DFT results

TiB2 (P6/mmm), interstitial N, under 1 bar of N2, if no compound forms by PBEsol on rescaled r2SCAN geometries (remark: not checked against measurements) -> log₁₀ solubility of N (N/host atomic ratio) at 100 °C -63.6, log₁₀ solubility of N (N/host atomic ratio) at 400 °C -37.3, log₁₀ solubility of N (N/host atomic ratio) at 800 °C -24.9
cubic cobalt monosilicide (CoSi) (P2₁3, No. 198), nitrogen in an interstitial position, under 1 bar each of NH3 and H2, if no compound forms by RPBE on rescaled r2SCAN geometries (remark: not checked against measurements) -> log₁₀ solubility of N (N/host atomic ratio) at 100 °C -47.7, log₁₀ solubility of N (N/host atomic ratio) at 400 °C -25.9, log₁₀ solubility of N (N/host atomic ratio) at 800 °C -15.6